Calculated properties

* orthorhombic WRu₃O₈ (space group #47), +1% equibiaxial strain in (001): r2SCAN cell volume per atom 11 Å^3/atom
* SnWO5 (space group Pm): GW (G0W0@PBE) calculated direct gap Eg,dir 2.218 eV
* spinel MgGa₂O₄ (space group #227), -2% equibiaxial strain in (001): PBEsol frequency of the lowest Γ-point optical mode (negative values denote imaginary frequencies) 127.2 cm^-1, ⟨ε∞⟩ 3.655, orientationally averaged refractive index in the long-wavelength limit 1.912, signed birefringence (nε − nω) 0.008 [measured: unstrained MgGa2O4 (spinel, Fd-3m): refractive index = 1.869 (single crystal, at 800 nm, ellipsometry)]
* monoclinic Ni₄Mg₃Si₃ (space group #6): SevenNet-0 (machine-learned potential) B0 107 GPa
* NbRh3 (space group Pm-3m): r2SCAN single-crystal elastic constant C44 192.6 GPa
* cubic BiTe (space group #216): LDA (remark: doubtful: it includes the strain energy of another functional's geometry) relative energy vs. the P-3m1 polymorph 524.6 meV atom⁻¹
* Au₂O in the cuprite structure: r2SCAN B0 114 GPa
* Ta3VC4 (space group Pmmm): PET-OMAD-S (machine-learned potential) cell volume per atom 10 Å^3/atom
* tetragonal ZnHgI₄ (space group #115), -1.2% equibiaxial strain in (001): PBE+D3(BJ) strain perpendicular to the (001) plane 1.366 %
* hexagonal LiNbO₂ (space group #194), +1% equibiaxial strain in (0001): PBE εs 17
* monoclinic BiSb (space group #13), +0.5% equibiaxial strain in (001): AM05 calculated band gap 0.0 eV
* monoclinic BaBiO3 (space group C2/m), +0.5% uniaxial strain along [010]: r2SCAN calculated direct gap Eg,dir 1.278 eV